Compound  Symmetry  Case  measured  Theory  Remark  E_f [eV atom⁻¹]
Ta2NbP3  P-62m  -  -  RPBE  doubtful: it includes the strain energy of another functional's geometry  -0.38
TiSiO4  F-43m  -  -  PBEsol  doubtful: it includes the strain energy of another functional's geometry  -2.87
ScSbSeTe2  -  nanosheet  -  revPBE  -  -0.77
beta-CuI  P-3m1  -  CuI (F-43m): formation enthalpy = -67.8 kJ/mol (298.15 K)  PBE+D2  -  -0.32
V6PbGe  P-6m2  -  -  optB86b-vdW  doubtful: it includes the strain energy of another functional's geometry  0.05
Mg3Zn2O5  R-3m  -  -  PBE  -  -2.12
MoPdGe2  P2_1  -  -  PBEsol  -  -0.28
Sc5Al3N8  P2/m  ordered Pm structure with 46% unlike-atom pairs  -  PBE  -  -1.57